{"compound": "C26H26N2O3S", "space_group": "P1, No. 1", "method": "r2SCAN+rVV10", "d_NN(C–H) [Å]": 1.08, "d_NN(C–N) [Å]": 1.35, "nearest-neighbour C–C distance [Å]": 1.36, "d_NN(O–S) [Å]": 1.46}
{"compound": "Ca3Y4S8", "space_group": "C2/m, No. 12", "method": "DFT (r2SCAN)", "C11 [GPa]": 162, "C12 [GPa]": 22.9, "C13 [GPa]": 23.7, "C22 [GPa]": 159, "C23 [GPa]": 24.0, "C33 [GPa]": 156}
{"compound": "NbMnGa2", "space_group": "P4/mmm, No. 123", "method": "DFT (r2SCAN)", "reflectance at a wavelength of 450 nm [%]": 45, "reflectance at a wavelength of 550 nm [%]": 51, "reflectance at a wavelength of 633 nm [%]": 56, "reflectance at a wavelength of 650 nm [%]": 57}
{"compound": "CsNaYCl5", "space_group": "C2/c, No. 15", "method": "r2SCAN+rVV10", "d_NN(Y–Cl) [Å]": 2.62, "d_NN(Na–Cl) [Å]": 2.64, "d_NN(Cs–Cl) [Å]": 3.41}
{"compound": "Sc6ZnTe2", "space_group": "P-62m, No. 189", "method": "DFT (r2SCAN)", "density of states at the Fermi level with spin-orbit coupling [per eV per atom]": 0.98}
{"compound": "BiRuO4", "space_group": "P21/c", "method": "DFT (r2SCAN)", "6s orbital population per Bi atom (occupied states)": 1.8, "band center ε_6s − E_VBM of occupied Bi states [eV]": -8.64, "6p orbital population per Bi atom (occupied states)": 1.2, "band center ε_6p − E_VBM of occupied Bi states [eV]": -4.46, "4d orbital population per Ru atom (occupied states)": 5.6, "band center ε_4d − E_VBM of occupied Ru states [eV]": -4.35}
{"compound": "TaCrP", "space_group": "P-62m", "method": "DFT (r2SCAN)", "modulus of rigidity (G) [GPa]": 126, "tensile modulus [GPa]": 317, "Poisson's ratio": 0.26, "mass density [g/cc]": 10.9, "bulk modulus B [GPa]": 216, "universal anisotropy index A^U": 0.37}
{"compound": "Ba2RhN2", "space_group": "I4/mmm, No. 139", "method": "hybrid DFT (HSE06)", "size of the largest magnetic moment inside any rhodium atomic sphere [μ_B]": 0.42, "size of the largest magnetic moment inside any nitrogen atomic sphere [μ_B]": 0.13}